Calculated properties

the Rb + Rh system (two neutral atoms in free space) (lowest-energy state found, with respect to the isolated atoms) was studied in scalar-relativistic r2SCAN (remark: not checked against measurements), where its interaction energy (0.7 Å apart) equals 815.8 eV, its interaction energy (0.8 Å apart) equals 502.3 eV, its interaction energy (0.9 Å apart) equals 306.9 eV, its interaction energy (1 Å apart) equals 187.2 eV, its interaction energy (1.1 Å apart) equals 115.5 eV and its interaction energy (1.2 Å apart) equals 71.92 eV.

Within PBE0-D3(BJ)/SMD//B3LYP-D4, the aqueous cleavage of the Si-H bond of SiH(SiH3)2-H (a cluster model of silicon) by OH⁻ with N(CH3)4⁺ (3 additional explicit water molecules, 1 M preassociated etchant, associative pathway) (remark: this method missed its lab check; in ωB97M-V/SMD it lies below a neighboring minimum, so is no barrier from that side) is found to have a Gibbs energy of the third transition state relative to the separated reactants (H transfer, 25 °C) of 45.0 kJ/mol.

Within harmonic transition-state theory on optB88-vdW//rev-vdW-DF2, the dissociation of adsorbed CHNH2 into adsorbed CNH2 and adsorbed H on the Si-terminated (021) surface of C49-TiSi2 (indexed with a < c < b) (remark: the same calculation in rev-vdW-DF2 missed its lab check on barriers) is found to have a log10 of the forward rate constant in s⁻¹ (200 °C) of 5.0, a log10 of the forward rate constant in s⁻¹ (300 °C) of 6.4, a log10 of the forward rate constant in s⁻¹ (400 °C) of 7.4 and a log10 of the backward rate constant in s⁻¹ (300 °C, per site at unit coverages) of 6.7.

Within LAK + Boltzmann transport with a constant mean free path, In11Sr3 in Immm (relaxed using the r2SCAN functional, a the shortest axis and c the longest) (remark: the same calculation in r2SCAN missed its lab check; a component's sign depends on the scattering that is assumed) is found to have an ordinary weak-field Hall coefficient at 295 K (negative if electron-like) (field along a) of 1.78 ×10⁻¹⁰ m³/C, an ordinary weak-field Hall coefficient at 295 K (negative if electron-like) (field along b) of 3.75 ×10⁻¹⁰ m³/C, an ordinary weak-field Hall coefficient at 295 K (negative if electron-like) (field along c) of -2.47 ×10⁻¹⁰ m³/C and an ordinary weak-field Hall coefficient at 295 K (negative if electron-like) (averaged over directions) of 1.02 ×10⁻¹⁰ m³/C.

Within B2GP-PLYP-D3(BJ)//ωB97X-D3(BJ), the gas-phase electron–WOBr4 collision process yielding the WOBr3⁺ fragment ion, a neutral Br atom and 2 free electrons (remark: not checked against measurements) is found to have a thermochemical threshold energy at 0 K of 9.86 eV.

Within PBEsol ΔSCF on r2SCAN+rVV10 geometries, an N atom (bonded to 2 C and Hf; one of 2 alike) of intact adsorbed HfCp(NMe2)3 on O-precovered Ru(0001) (0.25 ML, hcp sites, 2×2) (0.99 nm⁻² coverage) (remark: its lab check passed, but had no case like this; the hole is probably overscreened in this small cell) is found to have a core-level N 1s binding energy (from the Fermi level, calibrated to one measured line) of 397.87 eV.

The band of the bend of SiH bonded to three Si (4 modes per cell) at the reacting site before the step AsH3(g) → AsH2* + H* (at two bonded surface atoms (bare Si and bare Si)) on otherwise hydrogen-terminated Si(110) surface (A_cell = 1.3 nm²) was studied in rev-vdW-DF2, where its harmonic wavenumber (intensity-weighted mean) equals 603 cm-1.

adsorbed CH3CNCH3 on Sc–Si-terminated ScSi(010) (lattice constants ordered c < a < b) was studied in r2SCAN+rVV10//rev-vdW-DF2 (remark: the same calculation in rev-vdW-DF2 missed its lab check; the program warned about an electronic state), where its formation energy (against CH4(g), NH3(g) and H2(g)) equals 2.67 eV.